Within hybrid DFT (HSE06), an O vacancy with Mg in place of Hf beside it near the interface of amorphous HfO2 on amorphous In2O3 (0.6 Å into the a-In₂O₃ from interface 1) (remark: one site in one model; shallow levels aren't counted; a nearby site is lower; a lower state of another sort isn't counted) is found to have a stable charge state at the a-In₂O₃ VBM of 2 e and a stable charge state at the CBM of amorphous In₂O₃ of 0.00 e.